Calculated properties

When NaCl-type scandium bismuthide is calculated with r2SCAN+rVV10, the theoretical density is 7.88 g/cm^3, the atomization energy per atom is 4.24 eV atom⁻¹ and the Fermi-level density of states is 0.16 per eV per atom. When rhombohedral tricalcium silicate in R3m, rhombohedral is calculated with r2SCAN, the theoretical density is 3.09 g/cm^3, the energy above the convex hull of competing phases is 52 meV atom⁻¹ and the atomization energy per atom is 6.04 eV atom⁻¹. In experiments on it, the density is 3.22 g/cm³ (rhombohedral). We ran r2SCAN on KPtPb in P213, cubic and found that its theoretical density is 7.48 g/cm^3, its atomization energy per atom is 3.39 eV atom⁻¹ and its Fermi-level density of states is 0.42 per eV per atom. We ran r2SCAN on K2CuAuBr6 in P21/c, monoclinic and found that its theoretical density is 4.42 g/cm^3, its energy above the convex hull of competing phases is 7 meV atom⁻¹ and its atomization energy per atom is 2.71 eV atom⁻¹. When Sr2ThO4 in I4/mmm, tetragonal is calculated with r2SCAN+rVV10, the theoretical density is 5.94 g/cm^3, the energy above the convex hull of competing phases is 293 meV atom⁻¹ and the atomization energy per atom is 6.37 eV atom⁻¹. We ran r2SCAN on ScPtZn2 in Fm-3m, cubic and found that its theoretical density is 10.10 g/cm^3, its energy above the convex hull of competing phases is 52 meV atom⁻¹, its atomization energy per atom is 3.89 eV atom⁻¹ and its Fermi-level density of states is 0.32 per eV per atom. When Ag5PS4Cl2 in Amm2 is calculated with PBE, the theoretical density is 4.80 g/cm^3, the energy above the convex hull of competing phases is -6 meV atom⁻¹ and the atomization energy per atom is 2.89 eV atom⁻¹. When CaPt in Cmcm, orthorhombic (spin-restricted) is calculated with r2SCAN, the theoretical density is 8.57 g/cm^3, the atomization energy per atom is 4.82 eV atom⁻¹ and the Fermi-level density of states is 0.13 per eV per atom. We ran r2SCAN+U on V3MoO6 in R3, rhombohedral and found that its theoretical density is 5.40 g/cm^3 and its energy above the convex hull of competing phases is 9 meV atom⁻¹. When Rb2HgPdF6 in I4/m, tetragonal is calculated with r2SCAN, the theoretical density is 5.72 g/cm^3, the energy above the convex hull of competing phases is 16 meV atom⁻¹ and the atomization energy per atom is 3.28 eV atom⁻¹. When Re2Os5B4 in R-3m, rhombohedral is calculated with r2SCAN, the theoretical density is 18.04 g/cm^3, the energy above the convex hull of competing phases is 41 meV atom⁻¹, the atomization energy per atom is 7.53 eV atom⁻¹ and the Fermi-level density of states is 0.32 per eV per atom. When ilmenite-type NiMnO3 is calculated with r2SCAN+rVV10, the theoretical density is 5.83 g/cm^3, the energy above the convex hull of competing phases is -59 meV atom⁻¹ and the atomization energy per atom is 5.19 eV atom⁻¹. We ran vdW-DF3-opt2 on PbBiS2F in P4/nmm and found that its theoretical density is 7.30 g/cm^3 and its energy above the convex hull of competing phases is 12 meV atom⁻¹. When Cs2LiScBr6 in R-3m is calculated with r2SCAN, the theoretical density is 4.05 g/cm^3, the energy above the convex hull of competing phases is -11 meV atom⁻¹ and the atomization energy per atom is 3.51 eV atom⁻¹. We ran PBE on LiCrSe2 in I41/amd and found that its theoretical density is 4.78 g/cm^3, its energy above the convex hull of competing phases is 130 meV atom⁻¹, its atomization energy per atom is 3.46 eV atom⁻¹ and its Fermi-level density of states is 0.27 per eV per atom. When AcBr3 (actinium bromide) in P63/m, hexagonal is calculated with r2SCAN+rVV10, the theoretical density is 5.81 g/cm^3 and the energy above the convex hull of competing phases is -432 meV atom⁻¹. In experiments on it, the density is 5.85 g/cm³ (printed as specific gravity). We ran r2SCAN on Sr2HgS3 in C2/m and found that its theoretical density is 4.68 g/cm^3, its energy above the convex hull of competing phases is 38 meV atom⁻¹ and its atomization energy per atom is 3.85 eV atom⁻¹. We ran r2SCAN+rVV10 on HgTh2N2S2 in C2/m, monoclinic and found that its theoretical density is 8.79 g/cm^3 and its atomization energy per atom is 5.85 eV atom⁻¹. When Ca2FeSeCl4 in P-1, triclinic is calculated with r2SCAN+U+rVV10, the theoretical density is 2.78 g/cm^3. We ran r2SCAN+U on hexagonal strontium manganite in P63/mmc, hexagonal and found that its theoretical density is 5.42 g/cm^3 and its energy above the convex hull of competing phases is -31 meV atom⁻¹. When CeMgNi4 in F-43m, cubic is calculated with r2SCAN, the theoretical density is 7.86 g/cm^3, the energy above the convex hull of competing phases is -48 meV atom⁻¹, the atomization energy per atom is 4.38 eV atom⁻¹ and the Fermi-level density of states is 0.28 per eV per atom. When Na3AuSe2 in R-3c, rhombohedral is calculated with r2SCAN+rVV10, the theoretical density is 4.65 g/cm^3, the energy above the convex hull of competing phases is -31 meV atom⁻¹ and the atomization energy per atom is 3.10 eV atom⁻¹. When CsFe4As4 in Cmmm is calculated with r2SCAN, the theoretical density is 4.60 g/cm^3, the energy above the convex hull of competing phases is 50 meV atom⁻¹, the atomization energy per atom is 3.65 eV atom⁻¹ and the Fermi-level density of states is 0.22 per eV per atom. We ran r2SCAN+rVV10 on Cs3RbI4 in Pm-3m, cubic and found that its theoretical density is 3.76 g/cm^3, its energy above the convex hull of competing phases is 38 meV atom⁻¹ and its atomization energy per atom is 2.86 eV atom⁻¹. We ran PBEsol on MoCoB in Pnma, orthorhombic and found that its theoretical density is 9.21 g/cm^3 and its Fermi-level density of states is 0.30 per eV per atom. We ran r2SCAN+U on SrCoF6 in R-3, rhombohedral and found that its theoretical density is 3.94 g/cm^3 and its energy above the convex hull of competing phases is 38 meV atom⁻¹. We ran r2SCAN on LuNi2Al3 in P6/mmm and found that its theoretical density is 6.78 g/cm^3, its energy above the convex hull of competing phases is 2 meV atom⁻¹, its atomization energy per atom is 4.75 eV atom⁻¹ and its Fermi-level density of states is 0.37 per eV per atom. When Li4V2O7 in C2/m, monoclinic is calculated with r2SCAN, the theoretical density is 2.30 g/cm^3, the energy above the convex hull of competing phases is 6 meV atom⁻¹ and the atomization energy per atom is 5.27 eV atom⁻¹. We ran r2SCAN on Er6Sc2As7 in Fm-3m, cubic and found that its theoretical density is 7.49 g/cm^3 and its Fermi-level density of states is 0.243 per eV per atom. When YNb4Fe6Be2 in P6/mmm is calculated with r2SCAN, the theoretical density is 7.37 g/cm^3, the energy above the convex hull of competing phases is 65 meV atom⁻¹, the atomization energy per atom is 5.07 eV atom⁻¹ and the Fermi-level density of states is 0.65 per eV per atom. When Ca2Mn3O8 in C2/m, monoclinic is calculated with r2SCAN+U, the theoretical density is 4.13 g/cm^3 and the energy above the convex hull of competing phases is -53 meV atom⁻¹. We ran r2SCAN+rVV10 on BaCd2MnTe4 in P3121, trigonal and found that its theoretical density is 5.46 g/cm^3, its energy above the convex hull of competing phases is 64 meV atom⁻¹ and its atomization energy per atom is 3.16 eV atom⁻¹.